Calculated properties

[PBEsol] Cu2AgPt [I4/mmm], Au(Cu) defect, 1 in 16: density of states within about 0.4 eV of the Fermi energy = 0.321 states/eV per atom
[PET-OMat-S (machine-learned potential)] Pb5SSe2Te2 [I4mm], (100) surface, 9.3 Å film: surface energy σ = 0.16 J/m²
[PBEsol] Sn3InRh4La2 [P-4m2], neutral In(i) defect, 30-atom cell, from the pure elements: energy of formation = 1.45 eV
[GAM] Ru2WTa3 [P4/mmm] (remark: doubtful: it includes the strain energy of another functional's geometry): formation energy = -0.28 eV per atom
[r2SCAN] Ta2Ru5As [Pbam]: density of states within about 0.4 eV of the Fermi energy = 0.443 states/eV per atom
[r2SCAN] GaCdSbSe [R3m]: cell parameter a = 4.328 Å, unit cell dimension c = 21.34 Å
[TM] PdRb2F5 [P4/mmm], Br(F) defect (6-fold site), 1 in 20: density of states within about 0.4 eV of the Fermi energy = 0.063 states/eV per atom
[PBEsol] Al4La3 [Immm]: B_0 = 47 GPa